Calculated properties

We ran DFT-PBEsol on InScLi₂O₄ in I4̄m2 and found that its formation energy is -2.4 eV atom⁻¹.
When Fe substituting for In in AlIn2GaAs4 in P-42m (1 in 8) is calculated with DFT-PBEsol (remark: doubtful: the moment doesn't fit the electron count, so bands are partly filled on this k-mesh), the net spin magnetic moment per cell is 3.963 Bohr magnetons and the largest local spin magnetic moment μ_spin is 2.995 Bohr magnetons.